First-principles data

HfAl₂O₅ glass, reaction Al-O + NH3 → Al-NH2 + H-O of one molecule with one Al-O bond, at one 1.82 Å bond picked as typical, with the attacked Al bonded to 5 O, and the leaving O to 3 Al at angles of 98° and 132° to the bond; PBE0-D3(BJ) on r2SCAN+rVV10 geometries (remark: a learned potential made the glass); theoretical Γ-point band gap of the cell before the molecule is introduced 6.57 eV; theoretical Γ-point band gap of the supercell in the pre-reaction complex 6.32 eV